When an O atom (neighbours Ga at 1.88 Å (which has 4 O), Zn at 1.99 Å (4 O), Zn at 2.11 Å (4 O), In at 2.26 Å (5 O); 1.75 Å from the defect) at an O vacancy (charge +2; the missing O was bonded to 1 In and 2 Zn; nearest metals In at 2.2 Å, Zn at 2.4 Å, Zn at 2.5 Å, Ga at 2.7 Å and Ga at 2.8 Å) in amorphous form of InGaZnO₄ (convolved with a 1 eV broadening function, energies calibrated on the observed peak of ZnO) is calculated with r2SCAN with a full core hole (remark: not checked against measurements; a learned potential made the glass), the peak cross-section of the O K-edge absorption (1st of 2 peaks) is 1.30 Mb and the peak cross-section of the O K-edge absorption (2nd of 2 peaks) is 0.46 Mb.